monoclinic HfO2 (P21/c), interstitial Ti, charge +1, spin 1/2, about Ci symmetry, nucleus: Ti with 6 O at 2.02 to 2.52 Å and 2 Hf at 2.51 Å, part of the defect and with the most spin by PBEsol on HSE06 geometries => net spin on the atom (in its Voronoi cell) 0.583 electrons
single Cr atom on freestanding pristine monolayer 1H-TaS<sub>2</sub> by rev-vdW-DF2 (remark: not checked against measurements; assumes that the spin changes freely) => barrier to pass through the sheet from where it lands 2.99 eV
a-In-Zn-O (cation ratio In:Zn = 1:3), O atom (of a hydroxyl; neighbours Zn at 2.05 Å (which has 4 O), Zn at 2.09 Å (4 O), Zn at 2.13 Å (5 O); H at 0.968 Å; 0.97 Å from the defect) at interstitial H (charge +1; as a hydroxyl; nearest metals Zn at 2.3 Å, Zn at 2.4 Å, Zn at 2.5 Å, Zn at 2.6 Å and Zn at 2.7 Å) by LAK on r2SCAN geometries (remark: such values missed their lab check; a learned potential made the glass) => quadrupole coupling C_Q of ¹⁷O -6.59 MHz, field-gradient asymmetry η 0.31
[CH3][N]1[SiH]2[N]([CH3])[C]12[CH3] adsorbed on Co(0001) by r2SCAN+rVV10//rev-vdW-DF2 (remark: the same calculation in rev-vdW-DF2 missed its lab check; some starts fell apart, so it may be short-lived) => adsorption energy (negative if bound) -3.70 eV, formation energy (against CH4(g), NH3(g), SiH4(g) and H2(g)) 2.51 eV
titanium disilicide (Fddd), V_Ti–B complex, B next to 4 Si and 2 Ti by r2SCAN (remark: rough, from a coarse k-mesh) => relaxation volume 2.4 Å³
amorphous form of InGaZnO<sub>4</sub>, Zn atom (bonded to 4 O at 1.94 to 1.99 Å), defect-free, quenched sample 5 by HSE06 on r2SCAN geometries (remark: such values missed their lab check; a learned potential made the glass) => quadrupole coupling C_Q of ⁶⁷Zn 24.4 MHz
rocksalt MgO with 4 Mg replaced by Be in a supercell of 16 formula units, one quasi-random cell, (001) film at +1% biaxial strain, space group P1, pseudocubic axes a ≤ b, single domain at 0 K and fixed strain by r2SCAN+rVV10 with PBEsol's Born charges and ε∞ (remark: this method missed its lab check; r2SCAN+rVV10 misses the rise in permittivity seen in real (Be,Mg)O films) => lowest principal static permittivity 8.78, middle principal static permittivity 9.49, highest principal static permittivity 11.1
Co(tmeda)Cl<sub>2</sub>/purge/SiH<sub>2</sub>I<sub>2</sub>/purge thermal ALD process for CoSi<sub>2</sub> on CoSi<sub>2</sub>(111) (Si termination), doses: 10 Pa for 2 s then 100 Pa for 10 s, with 5 s purges, tmeda: tetramethylethylenediamine by a mean-field microkinetic model on rev-vdW-DF2 (worse than guessing on published processes) (remark: this model missed its lab check; growth from the precursor alone may be false; the precursor already loosens a ligand as it lands; the model has no sink for the precursor's carbon, so any that stays limits growth; some by-products' volatility is assumed; saturation is unsure, as dense layers rebuild the surface; no growth of CoSi2; that may be false, as this functional puts deposition too far uphill; not yet steady) => net Co growth per cycle (200 °C) -0.0099 atoms/nm², net Si growth per cycle (200 °C) 0.016 atoms/nm², net Co growth per cycle (300 °C) 0.020 atoms/nm², net Si growth per cycle (300 °C) 0.0093 atoms/nm²
clean Si(001)-(2×1) surface with Ge as the topmost atomic layer, reaction SiH4(g) → SiH3* + H* (dissociative adsorption) at the two atoms of one dimer (bare Ge and bare Ge), 2.36 nm² cell by transition-state theory on r2SCAN+rVV10 (remark: this method missed its lab check on barriers) => log10 of the rate of crossing the barrier in s⁻¹ (from the gas at 1 Torr, per free site, 400 °C) 1.4, log10 of the rate of crossing the barrier in s⁻¹ (from the gas at 1 Torr, per free site, 600 °C) 1.9, log10 of the rate of crossing the barrier in s⁻¹ (from the gas at 1 Torr, per free site, 800 °C) 2.2, log10 of the rate of crossing the barrier in s⁻¹ (from the gas at 1 Torr, per free site, 1000 °C) 2.5, log10 of the rate constant of crossing the barrier in s⁻¹ (from the adsorbed state, 400 °C) 8.1, log10 of the rate constant of crossing the barrier in s⁻¹ (from the adsorbed state, 600 °C) 9.0
gaseous SbMe3, name: trimethylantimony by ωB97X-D3(BJ) => Sb-C distance (center to ligand) 2.141 Å, C-Sb-C angle 95 degrees
isolated system of one neutral niobium atom and one neutral indium atom, lowest electronic state found, head-on collision, by centre-of-mass energy by scalar-relativistic MP2 (remark: not checked against measurements) => distance of closest approach (at 1 eV) 2.100 Å, distance of closest approach (at 30 eV) 1.502 Å, distance of closest approach (at 100 eV) 1.197 Å, distance of closest approach (at 300 eV) 0.936 Å, distance of closest approach (at 1000 eV) 0.698 Å, distance of closest approach (at 3000 eV) 0.4945 Å
tin-doped Si<sub>3</sub>Ge (P-4m2) with [Sn_Si] = 1.5×10²¹ cm⁻³ (4.17% of that sublattice), ordered alloy, periodic array of neutral dopants, site beside 2 Si and 2 Ge, at the undoped r2SCAN lattice, site symmetry mm2, no spin-orbit coupling by LAK on r2SCAN geometries (remark: not checked against measurements; another form is close in energy, and other methods may prefer it) => shift of the valence band edge on doping (aligned at the host's cores) 0.076 eV, spectral weight kept by the valence band edge 95 %, share of the valence band edge on Sn 7.5 %, shift of the conduction band edge on doping (aligned at the host's cores) -0.005 eV, spectral weight kept by the conduction band edge 98 %, share of the conduction band edge on Sn 3.4 %
Pmmn Cu3Al(100) with 7.6 O atoms per nm², deposited at random and annealed, mean of 2 samples, 92 Å² surface cell, with the a axis shorter than b by r2SCAN => mean Al-O bond length between added atoms and the substrate 1.73 Å, mean Cu-O bond length between added atoms and the substrate 1.94 Å
the reaction Si2H6* + F* → SiH3SiH2* + HF* on Mo(110) precovered with 7.1 F per nm², 1.12 nm² cell by r2SCAN+rVV10//rev-vdW-DF2 (remark: not checked against measurements; the layer rearranges into a higher form than its reference, and a lower one may exist; an adsorbate has partly split; an adsorbed state may be short-lived; it may split as it lands) => reaction energy (each species adsorbed separately) -0.03 eV
Al/Sc-terminated Al<sub>3</sub>Sc(111) with adsorbed Sc(C<sub>2</sub>H<sub>4</sub>)Cl<sub>2</sub> by optB88-vdW//rev-vdW-DF2 (remark: the same calculation in rev-vdW-DF2 missed its lab check) => formation energy (against Sc(s), CH4(g), HCl(g) and H2(g)) -3.67 eV
Mo(CO)₆ on hydroxylated hexagonal La₂O₃(0001) at 10.0 OH nm⁻², coverage 0.83 per nm², intact by rev-vdW-DF2//r2SCAN+rVV10 (remark: not checked against measurements; one of several forms of this termination; the surface is metastable, as it has a lower form; a bond of the surface opens) => adsorption energy (negative if bound) -1.07 eV
MoSiZr (Pnma), r2SCAN structure, axes b < a < c by r2SCAN + spin-orbit coupling => product ρλ of resistivity and mean free path (constant mean free path, along a) 18.7 ×10⁻¹⁶ Ω m², product ρλ of resistivity and mean free path (constant mean free path, along b) 28.0 ×10⁻¹⁶ Ω m², product ρλ of resistivity and mean free path (constant mean free path, along c) 22.2 ×10⁻¹⁶ Ω m², product ρλ of resistivity and mean free path (constant mean free path, from the conductivity's mean over directions) 22.4 ×10⁻¹⁶ Ω m²
one N atom replacing one O atom in amorphous In-Ga-Zn oxide (In:Ga:Zn atomic ratio 3:1:1), at an O site originally bonded to Ga at 2.00 Å, In at 2.19 Å, In at 2.32 Å, In at 2.34 Å, Fermi level at the conduction band minimum, against ½N2 and ½O2 by r2SCAN (remark: a learned potential made the glass; not checked against measurements, and a related check on crystals missed; one site in one model) => formation energy (charge +1) 5.71 eV, formation energy (charge -1) 4.34 eV
amorphous phosphosilicate with a 1:8 phosphorus-to-silicon atom ratio (represented by Si<sub>32</sub>P<sub>4</sub>O<sub>74</sub>), reaction Si-O + H2 → Si-H + H-O of one molecule with one Si-O bond, at one 1.62 Å bond picked as typical, with the attacked Si bonded to 4 O, and the leaving O to 2 Si at an angle of 148° to the bond by transition-state theory on r2SCAN+rVV10 (remark: not checked against measurements; the glass is a bond-switching model; no tunnelling or back reaction) => log10 of the prefactor in s⁻¹ (including the zero-point term, 25 °C) 11.7, log10 of the rate constant in s⁻¹ (once the molecule is beside the bond, 400 °C) -8.5, log10 of the rate per bond in s⁻¹ (in equilibrium with the gas at 1 bar, 400 °C) -14.6, log10 of the prefactor in s⁻¹ (including the zero-point term, 400 °C) 11.5, log10 of the rate constant in s⁻¹ (once the molecule is beside the bond, 900 °C) -0.1, log10 of the rate per bond in s⁻¹ (in equilibrium with the gas at 1 bar, 900 °C) -5.6
the aqueous half-reaction [V(H2O)6]³⁺ + e⁻ ⇌ [V(H2O)6]²⁺ by PBE0-D3(BJ)/SMD//B3LYP-D4 with no outer waters and a literature proton hydration energy (remark: the same calculation in ωB97M-V/SMD missed its lab check; the method's mean absolute error on like measurements is 0.38 V) => standard reduction potential vs SHE 0.57 V
the reaction cyclo[CH(SiI2)CHCHCHCH]* → (Cp)* + SiI2* on Ni/Si-terminated NiSi(111) by RPBE//rev-vdW-DF2 (remark: not checked against measurements; the surface itself rearranges; a bond is so stretched that an adsorbate may be little more than its pieces) => reaction energy (each species adsorbed separately) -0.48 eV
alpha-quartz SiO2 (P3221), N on O's site next to interstitial Cu, in its lowest form at each charge by HSE06 (remark: the supercell may bias an open shell's anisotropy; not checked against measurements) => slope of the formation energy with tensile biaxial strain in the (001) plane (charge +2, Fermi level at the valence band top) -29 meV/%, slope of the formation energy with tensile strain under uniaxial stress along [100] (charge +2, Fermi level at the valence band top, minimum over orientations) -29 meV/%, slope of the formation energy with tensile strain under uniaxial stress along [100] (charge +2, Fermi level at the valence band top, maximum over orientations) 5 meV/%
β-Si3N4(0001) with 6.0 NH2 and 6.0 NH per nm², reaction N-H* + Ta(NMe2)5 → N-Ta(NMe2)4* + HNMe2 (first ligand exchange), 1.50 nm² cell by r2SCAN+rVV10 => zero-point correction to the activation barrier (from the adsorbed state) -0.10 eV, zero-point correction to the transition-state energy (relative to the separated reactants) -0.09 eV, zero-point correction to the adsorption energy before reaction 0.01 eV, zero-point correction to the reaction energy (from the separated reactants to the separated products) -0.03 eV
a-Ga-Zn-O (cation ratio Ga:Zn = 2:1), Zn atom (bonded to 4 O at 1.91 to 2.04 Å), defect-free, quenched sample 2 by HSE06 on r2SCAN geometries (remark: such values missed their lab check; a learned potential made the glass) => quadrupole coupling C_Q of ⁶⁷Zn 24.9 MHz